DFT results

r²SCAN+rVV10 predicts that the reaction Ge-S + H2O → Ge-OH + H-S of one molecule with one Ge-S bond in amorphous-phase GeS2 (at one 2.15 Å bond picked for a low transition state, with the attacked Ge bonded to 3 S, and the leaving S to 2 Ge at an angle of 105° to the bond, in the product) (remark: a learned potential made the glass; the attacked bond doesn't fully break) has a net Bader charge of the germanium atom under attack of 1.67 e, a net Bader charge on the departing S of -0.36 e, a QTAIM charge of the molecule's O atom of -1.23 e and a Bader charge on the transferred H atom of 0.12 e.